RbKPdTeO5 (P21/m) was studied in HSE06, where its calculated direct gap E_g^dir equals 3.45 eV. A (10-14)-oriented surface of trigonal CeThO4 (P-3m1) was studied in r²SCAN+rVV10, where its surface energy γ equals 1.6 J/m2. tetragonal TiNi4As2 (P42/mnm) was studied in r2SCAN, where its maximum magnetic moment on an individual atom equals 0.36 μ_B, its saturation magnetisation μ_0M_s equals 0.11 T, its absolute value of the spin polarization at E_F equals 5 % and its min(E_non-FM) − E_FM equals 9 meV per magnetic atom. Within HSEsol, monoclinic BiCu16Hg8Si7Te31I (Cm) is found to have a volume of 28 Å3/atom.